According to r2SCAN, an O atom (bonded to 2 In and 1 Zn; 3.09 Å from the defect) at interstitial H (charge -1; as H on metal; nearest metals Zn at 1.7 Å, In at 2.0 Å, Zn at 2.7 Å, In at 2.8 Å and Zn at 2.9 Å) in non-crystalline In-Zn oxide of metal composition In:Zn = 1:2 (remark: such values missed their lab check; a learned potential made the glass; usually not the lowest form at this charge; includes a lasting rearrangement of the glass) has a quadrupole coupling C_Q of ¹⁷O of 3.36 MHz and a field-gradient asymmetry η of 0.48. At the HSE06 on r2SCAN geometries level, an O atom (bonded to 1 In and 2 Ga; 2.94 Å from the defect) at interstitial H (charge -1; as a hydroxyl; nearest metals Ga at 2.4 Å, Ga at 2.7 Å, In at 2.8 Å, In at 3.0 Å and Ga at 3.1 Å) in amorphous In-Ga-Zn oxide (In:Ga:Zn = 1:4:1) (remark: such values missed their lab check; a learned potential made the glass; metals trap two of the electrons, and in HSE06 such forms are almost never as stable as charge +1) shows a quadrupole coupling C_Q of ¹⁷O of -4.60 MHz. According to LAK on r2SCAN geometries, an O atom (bonded to 3 Ga; 2.75 Å from the defect) at an O vacancy with one H 2.2 Å away (charge -1; as H on metal; the missing O was bonded to 2 Ga and 1 Zn; the metals nearest to the vacant site are Ga at 1.6 Å, Ga at 1.7 Å, Zn at 2.4 Å, Ga at 3.0 Å and Ga at 3.1 Å) in non-crystalline Ga-Zn oxide of metal composition Ga:Zn = 5:1 (remark: such values missed their lab check; a learned potential made the glass; metals trap two of the electrons) has a quadrupole coupling C_Q of ¹⁷O of 5.61 MHz. According to LAK on r2SCAN geometries, an O atom (neighbours Ga at 1.91 Å (which has 5 O), Zn at 1.93 Å (4 O), Zn at 2.05 Å (4 O), Zn at 2.08 Å (4 O); 2.76 Å from the defect) at interstitial H (charge -1; as H on metal; nearest metals Zn at 1.6 Å, Ga at 2.6 Å, Zn at 2.7 Å, Zn at 3.0 Å and Ga at 3.0 Å) in non-crystalline Ga-Zn oxide of metal composition Ga:Zn = 1:5 (remark: such values missed their lab check; a learned potential made the glass; usually not the lowest form at this charge; includes a lasting rearrangement of the glass; the sign means little, as η is near 1) has a quadrupole coupling C_Q of ¹⁷O of 2.13 MHz and a field-gradient asymmetry η of 0.99. At the r2SCAN level, an O atom (bonded to 2 In and 2 Zn; 2.80 Å from the defect) at interstitial H (charge -1; as H on metal; nearest metals In at 1.9 Å, In at 2.0 Å, In at 3.0 Å, Zn at 3.5 Å and Zn at 3.6 Å) in amorphous InGaZnO_x (In/Ga/Zn molar ratio 2/1/3) (remark: such values missed their lab check; a learned potential made the glass; usually not the lowest form at this charge; includes a lasting rearrangement of the glass) shows a quadrupole coupling C_Q of ¹⁷O of -2.70 MHz and a field-gradient asymmetry η of 0.14. According to r2SCAN with semicore states, an O atom (bonded to 3 Ga at 1.88 to 1.89 Å) in amorphous InGaZnO_x (In/Ga/Zn molar ratio 2/3/1) (non-defective cell, melt-quench realization 3) (remark: such values missed their lab check; a learned potential made the glass) has a quadrupole coupling C_Q of ¹⁷O of 5.63 MHz. According to r2SCAN with semicore states, an O atom (bonded to 1 In and 2 Ga at 1.84 to 2.30 Å) in non-crystalline In-Ga oxide of metal composition In:Ga = 1:2 (non-defective cell, melt-quench realization 6) (remark: such values missed their lab check; a learned potential made the glass) has a quadrupole coupling C_Q of ¹⁷O of 4.61 MHz. According to HSE06 on r2SCAN geometries, an O atom (bonded to 1 In, 1 Ga and 1 Zn; 3.08 Å from the defect) at an O vacancy (charge +2; the missing O was bonded to 2 In and 1 Ga; nearest metals Ga at 2.3 Å, In at 2.5 Å, Zn at 2.6 Å, In at 2.9 Å and Zn at 3.2 Å) in amorphous InGaZnO4 quenched at 3 K/ps (remark: such values missed their lab check; a learned potential made the glass; includes a lasting rearrangement of the glass) has a quadrupole coupling C_Q of ¹⁷O of 4.28 MHz. At the LAK on r2SCAN geometries level, an O atom (bonded to 2 In, 1 Ga and 1 Zn; 2.63 Å from the defect) at interstitial H (charge -1; as a hydroxyl; nearest metals In at 2.6 Å, In at 2.6 Å, In at 2.6 Å, Ga at 2.7 Å and Zn at 2.9 Å) in amorphous InGaZnO_x (In/Ga/Zn molar ratio 5/1/6) (remark: such values missed their lab check; a learned potential made the glass; it may ionize in a larger cell; metals trap two of the electrons, and in HSE06 such forms are almost never as stable as charge +1; includes a lasting rearrangement of the glass) shows a quadrupole coupling C_Q of ¹⁷O of 3.45 MHz. At the r2SCAN level, an O atom (bonded to 3 Ga; 3.01 Å from the defect) (the lower in coupling of 2 such) at an O vacancy holding one H (charge -1; as H on metal; the missing O was bonded to 3 Ga; nearest metals Ga at 1.7 Å, Ga at 1.7 Å, Ga at 2.0 Å, Ga at 3.3 Å and Ga at 3.3 Å) in amorphous Ga2O3 (remark: such values missed their lab check; a learned potential made the glass; metals trap two of the electrons) shows a quadrupole coupling C_Q of ¹⁷O of 5.74 MHz and a field-gradient asymmetry η of 0.26. According to HSE06 on r2SCAN geometries, an O atom (bonded to 2 Ga and 1 Zn; 3.68 Å from the defect) at interstitial H (charge -1; as a hydroxyl; nearest metals Zn at 2.4 Å, Ga at 2.4 Å, Ga at 2.4 Å, Zn at 2.5 Å and Ga at 2.6 Å) in non-crystalline Ga-Zn oxide of metal composition Ga:Zn = 2:1 (remark: such values missed their lab check; a learned potential made the glass; metals trap two of the electrons; includes a lasting rearrangement of the glass) has a quadrupole coupling C_Q of ¹⁷O of 5.96 MHz. According to r2SCAN, an O atom (bonded to 1 In and 3 Zn; 3.98 Å from the defect) at interstitial H (charge -1; as H on metal; nearest metals Zn at 1.6 Å, Zn at 1.8 Å, Zn at 2.2 Å, Zn at 3.3 Å and Zn at 3.3 Å) in non-crystalline In-Zn oxide of metal composition In:Zn = 1:5 (remark: such values missed their lab check; a learned potential made the glass; usually not the lowest form at this charge; includes a lasting rearrangement of the glass) has a quadrupole coupling C_Q of ¹⁷O of -1.98 MHz and a field-gradient asymmetry η of 0.67. At the LAK on r2SCAN geometries level, an O atom (bonded to 4 In at 2.12 to 2.45 Å) in amorphous In-Zn oxide (In:Zn = 1:1) (defect-free, quenched sample 5) (remark: such values missed their lab check; a learned potential made the glass) shows a quadrupole coupling C_Q of ¹⁷O of -1.40 MHz. According to HSE06 on r2SCAN geometries, an O atom (bonded to 2 In and 1 Ga; 3.49 Å from the defect) at an O vacancy holding two H (charge +2; as one H on metal and a hydroxyl; the missing O was bonded to 3 Ga; nearest metals Ga at 1.9 Å, Ga at 2.0 Å, Ga at 2.4 Å, In at 3.3 Å and Ga at 3.3 Å) in non-crystalline In-Ga oxide of metal composition In:Ga = 1:1 (remark: such values missed their lab check; a learned potential made the glass) has a quadrupole coupling C_Q of ¹⁷O of 4.89 MHz. According to LAK on r2SCAN geometries, an O atom (bonded to 1 In and 2 Ga; to 2 Ga without the defect; 3.09 Å from the defect) at interstitial H (charge -1; as a hydroxyl; nearest metals Ga at 2.4 Å, In at 2.6 Å, Ga at 2.6 Å, Ga at 2.9 Å and In at 3.2 Å) in non-crystalline In-Ga oxide of metal composition In:Ga = 1:5 (remark: such values missed their lab check; a learned potential made the glass; metals trap two of the electrons, and in HSE06 such forms are almost never as stable as charge +1; includes a lasting rearrangement of the glass) has a quadrupole coupling C_Q of ¹⁷O of 4.96 MHz. According to r2SCAN, an O atom (bonded to 1 Ga and 3 Zn; 2.89 Å from the defect) at an O vacancy holding two H (charge +2; as one H on metal and a hydroxyl; the missing O was bonded to 4 Zn; nearest metals Zn at 1.8 Å, Zn at 1.9 Å, Zn at 2.1 Å, Zn at 2.4 Å and Zn at 3.4 Å) in non-crystalline Ga-Zn oxide of metal composition Ga:Zn = 1:2 (remark: such values missed their lab check; a learned potential made the glass) has a quadrupole coupling C_Q of ¹⁷O of 3.69 MHz and a field-gradient asymmetry η of 0.33.